Simulation summary

aqueous half-reaction [MnF(H2O)5]²⁺ + e⁻ ⇌ [MnF(H2O)5]⁺; ωB97M-V/SMD//B3LYP-D4 with 12 explicit outer waters (remark: the method's mean absolute error on like measurements is 0.19 V); standard half-cell reduction potential versus SHE 1.35 V